Calculations on the reaction Cl* + B2H6 → H* + B2H5Cl on Cl-terminated Si0.5Ge0.5(100)-(2×1) (one Cl per dimer atom) (supercell area of 1.22 nm²) with r²SCAN+rVV10 (remark: one random arrangement of the alloy) yield a d_TS(B–Cl) of the bond formed in the reaction of 2.11 Å, a d_TS(H–Si) of the bond formed in the reaction of 1.62 Å, a d_TS(Cl–Si) of the bond cleaved in the reaction of 2.44 Å, a d_TS(B–H) of the bond cleaved in the reaction of 1.39 Å, a TS imaginary frequency (lower bound) of 308 1/cm and a zero-point energy correction to the transition-state energy relative to the separated reactants of -0.03 eV.